Computed values

Ti(N(CH3)2)2(NH) adsorbed on N/Ti-terminated TiN(100); rev-vdW-DF2; shortest Ti–N bond length between adsorbate and surface: 1.97 Å; shortest bond from adsorbate Ti to surface Ti: 2.75 Å; shortest N–Ti bond length between adsorbate and surface: 2.10 Å; maximum Ti-N bond length within the adsorbate: 2.07 Å; maximum C-N bond length within the adsorbate: 1.47 Å
Ti(OMe)4 adsorbed on bare cubic TaN(100), distorted, coverage 0.65 per nm², intact; rev-vdW-DF2 (remark: the thin slab distorts; the surface is metastable, as it has a lower form); shortest bond from adsorbate Ti to surface N: 1.97 Å